Calculated properties

r2SCAN0 gives Cl substituting for Br in CsScMnBr6 [P312] (5.56% Cl) a theoretical largest spacing between adjacent energy levels near the Fermi level of 5.234 eV, a theoretical highest occupied to lowest unoccupied eigenvalue gap of 5.234 eV, a cell spin magnetic moment of 15 μ_B and a maximum site-projected spin moment of 4.610 μ_B.
GW (G0W0@r2SCAN) predicts that magnesium iodide [P3m1] has a theoretical VBM–CBM gap of 5.51 eV.
SOGGA predicts that an indium substitutional on iridium in IrNi₇ [Fm3̄m] (1-in-4 replacement) has an electronic density of states near the Fermi level (within about 0.4 eV) of 1.499 states/eV per atom, a spin polarization near EF of -48.36 % and a maximum site-projected spin moment of 0.811 μ_B.
PET-OMat-S (machine-learned potential) predicts that the (100) surface of BaSb₂Zn₂ [P4/nmm] (slab thickness = 12.6 Å) has a specific surface energy of 0.28 J m⁻².
PET-OMAD-S (machine-learned potential) predicts that a neutral antimony antisite on the zirconium site (11-fold site) in Sb₂SiZr₆ [P31m] (27-atom supercell, referenced to the pure elements) has an E_form of 1.31 eV.
rMS-RPBEl gives a neutral niobium monovacancy (site 2 of 2) in HfNb₂O₈Ti [Pmm2] (supercell size: 24 atoms) an electronic density of states near the Fermi level (within about 0.4 eV) of 0.467 states/eV per atom.
DFT-r2SCAN gives GeNi₆Te₂ [I4mm] a lattice parameter a of 3.715 Å and a c-axis lattice parameter of 18.75 Å.
PET-MAD-S 1.6 (machine-learned potential) predicts that a neutral ruthenium antisite on the iridium site (site 2 of 2) in Ir₃RuSc₄ [I4/mmm] (32-atom supercell, referenced to the pure elements) has an E_form of 0.95 eV.